Simulation summary

SnMgBi2O6 (R3) was studied in r2SCANh, where its magnetization M equals 0.00 μB/atom. Within r2SCAN+U, Cr2LaCaO6 (Pmn2_1) is found to have a magnetization M of 0.00 μB/atom.